Computed values

Formula, Symmetry, Functional, Result
NaNbO3, R3c, GGA-PBEsol, c44 41.11 GPa; max. Γ phonon freq. (computed cell) 905.6 cm^-1; Hill-averaged Poisson ratio 0.304; isotropic aggregate V_P 6.422 km/s; isotropic aggregate V_S 3.405 km/s; elastic Debye temperature θ_D 495.5 K
SrZnSbF, P4/nmm, GGA-PBEsol, ΔE_f -1.79 eV atom⁻¹